Within DFT-r2SCAN, Li2CoSn5 (I2_12_12_1) is found to have a net spin moment of 0.00 μ_B/atom. Within DFT-HSE06, Zr3N4 (C2/m) is found to have a computed electronic band gap of 1.73 eV. In the lab, Zr3N4 (cubic (c-Zr3N4), I-43d) shows a band gap of 1.6 eV. tetragonal LaBiOS2 was studied in vdW-DF3-opt2, where its ρ equals 6.26 g/cc and its energy relative to competing phases equals 2 meV per atom. Within r²SCAN+rVV10, FeP3N6 (P1) is found to have a volume per atom of 11.5 Å³/atom.